Computed values

Calculations on an O atom (bonded to 3 In and 1 Zn at 2.08 to 2.23 Å) in non-crystalline In-Zn oxide of metal composition In:Zn = 1:3 (defect-free, melt-quenched sample 6) with HSE06 on r2SCAN geometries (remark: such values missed their lab check; a learned potential made the glass) yield an oxygen-17 quadrupolar coupling C_Q of -2.20 MHz.
Calculations on the reaction Ir(C2H4)(Cp)* → Ir(C2H4)* + (Cp)* on Ir(111) with harmonic transition-state theory on rev-vdW-DF2 (remark: this method missed its lab check on barriers) yield a log10 of the reverse rate constant in s⁻¹ at 300 °C, per site at unit coverages of 6.3.
Calculations on an O atom (neighbours In at 2.11 Å (which has 5 O), Zn at 2.13 Å (5 O), In at 2.16 Å (5 O), In at 2.23 Å (6 O); 3.18 Å from the defect) at an O vacancy holding one H (charge 0; as H on metal; the missing O was bonded to 1 In, 2 Ga and 1 Zn; nearest metals Ga at 1.8 Å, In at 1.9 Å, Zn at 2.6 Å, Ga at 2.6 Å and In at 3.6 Å) in amorphous In-Ga-Zn oxide (In:Ga:Zn = 1:2:1) with r²SCAN (remark: a learned potential made the glass; this form is never the stable one in HSE06) yield a s-like net spin within the atom's PAW radius of 0.003 electrons and a l = 1 projected spin population in the atom's PAW augmentation sphere of 0.051 electrons.
With PBE0-D3(BJ)//ωB97X-D3(BJ), we obtain for the gas-phase dissociative ionization e⁻ + Co(CO)(NO)(NMe3) → Co(CO)(NO)⁺ + NMe3 + 2 e⁻ (remark: not checked against measurements) a thermodynamic threshold energy at 0 K of 8.69 eV.
With B2GP-PLYP-D3(BJ)//ωB97X-D3(BJ), we obtain for the gas-phase dissociative ionization e⁻ + MnCp(CO)(CNMe) → MnCp(CO) + CNMe⁺ + 2 e⁻ (CNMe: methyl isocyanide) (remark: not checked against measurements; a ground state's spin is unsure; spin-contaminated) a thermodynamic threshold energy at 0 K of 12.56 eV.
Calculations on inward hopping of N at the Cu (110) facet (1.8 × 10¹⁴ N atoms/cm², migration from the most favorable site no deeper than 2.15 Å to the most favorable one 2.15–4.3 Å deep) with r2SCAN+rVV10 on rescaled rev-vdW-DF2 geometries (remark: the same calculation in rev-vdW-DF2 missed its lab check; a host atom moved far off its site; a whole plane shifted sideways, so it may depend on the slab's size) yield an overall energy barrier without zero-point correction of 1.19 eV.
Calculations on Te on O's site in alpha-Al2O3 (R-3c) (net spin 1 μB at charge +3 and 0 μB at charge +2, in a metastable form at charge +3) with HISS (remark: one charge is never the lowest (negative U); such values missed their lab check) yield a photon energy of vertical emission on electron capture at charge +3, if radiative of 5.28 eV, a vertical photoionization energy for electron emission from charge state +2 of 8.16 eV, a vertical emission energy for radiative capture of a hole by the defect in charge state +2 of 1.29 eV and a vertical excitation energy from the VBM to the defect level, initial charge state +3 of 4.17 eV.
With r2SCAN on HSE06 geometries, we obtain for Zn on La's site in hexagonal La2O3 (P-3m1) (charge -2, spin 1/2, about Cs symmetry, nucleus: La with 7 O at 2.34 to 2.76 Å, 6.16 Å from the atom with the most spin) (remark: this charge is never the stable one; the isotropic part lacks core polarization) an isotropic part of the ¹³⁹La hyperfine tensor of 28.5 MHz and a ¹³⁹La dipolar hyperfine term A_dip (A∥ = A_iso + 2A_dip) of 0.27 MHz.